{"formula": "TiTa2NbMo4(11-20) slab", "sg": "R-3m, rhombohedral", "case": "d_slab = 4.5 Å", "xc": "DFT (r2SCAN)", "WF [eV]": 4.57}
{"formula": "Ba3Au2Ge4", "sg": "C2/m", "case": "neutral He interstitial, 27-atom cell", "xc": "GAM", "mean density of states in a window of roughly ±0.4 eV centred on EF [states/eV per atom]": 0.506}
{"formula": "RbLiBr2", "sg": "Immm, orthorhombic", "xc": "PBEsol+D3", "remark": "doubtful", "hole effective mass mh* harmonically averaged over directions [mₑ]": 1.039}
{"formula": "Ni3AuZn2", "sg": "P4/mmm", "xc": "DFT-PBEsol", "ΔEf [eV per atom]": -0.16}
{"formula": "CsNaCd2Sb2", "sg": "C2/m, monoclinic", "xc": "DFT (r2SCAN)", "lattice parameter a [angstrom]": 8.441, "b lattice parameter [angstrom]": 4.884, "cell length c [angstrom]": 9.559, "crystal density [g/cm^3]": 5.261, "average nearest-neighbor distance ⟨dNN⟩ [angstrom]": 3.102, "average distance between Cd and its 7 nearest neighbours [angstrom]": 3.072}
{"formula": "NaLiSiH6", "sg": "P312, trigonal", "case": "neutral Na antisite on the Li site, 72-atom simulation cell", "xc": "GW (G0W0 from r²SCAN)", "calculated largest spacing between adjacent energy levels near the Fermi level [eV]": 4.755, "calculated energy gap between occupied and unoccupied states [eV]": 4.755}
{"formula": "K3Ag3Sb2", "sg": "R-3m, rhombohedral", "case": "Ge at the Sb position, 1 out of 8", "xc": "DFT (r2SCAN)", "calculated largest spacing between adjacent energy levels near the Fermi level [eV]": 0.984, "calculated energy gap between occupied and unoccupied states [eV]": 0.000}
{"formula": "Ba2SrMnS4O2", "sg": "I4/mmm, tetragonal", "xc": "vdW-DF", "remark": "doubtful: it includes the strain energy of another functional's geometry", "enthalpy of mixing ΔH_mix from the Fm-3m end members Ba2SrMnO6 and Ba2SrMnS6 [meV per atom]": 1.552}
{"formula": "LiTcF6", "sg": "Fm-3m, cubic", "xc": "DFT (r2SCAN)", "mean density of states in a window of roughly ±0.4 eV centred on EF [states/eV per atom]": 0.999}
{"formula": "Pd5Au2Al", "sg": "I4/mmm, tetragonal", "case": "neutral vacancy on the Pd sublattice (next to 4 Al and 8 Pd), 32-atom simulation cell", "xc": "LAK", "mean density of states in a window of roughly ±0.4 eV centred on EF [states/eV per atom]": 0.563}
{"formula": "RbNiC2N2Br", "sg": "I4/mmm", "xc": "r²SCANh", "calculated largest spacing between adjacent energy levels near the Fermi level [eV]": 2.931, "calculated energy gap between occupied and unoccupied states [eV]": 2.931, "highest spin magnetic moment among all atomic sites [μ_B]": 1.643}
{"formula": "Sc2SbAsSTe5", "case": "two-dimensional crystal", "xc": "optB88-vdW", "remark": "doubtful", "ionization energy [eV]": 5.07}